| crystal | system | method | remark | ⁷¹Ga NMR quadrupolar coupling parameter C_Q [MHz] |
|---|---|---|---|---|
| amorphous InGaZnO4 | Ga atom (bonded to 4 O; 2.75 Å from the defect) at interstitial H (charge -1; as a hydroxyl; nearest metals Ga at 2.4 Å, In at 2.6 Å, Ga at 2.7 Å, Zn at 2.8 Å and In at 3.3 Å) | LAK on r2SCAN geometries | such values missed their lab check; a learned potential made the glass; it may ionize in a larger cell; metals trap two of the electrons, and in HSE06 such forms are almost never as stable as charge +1 | -16.3 |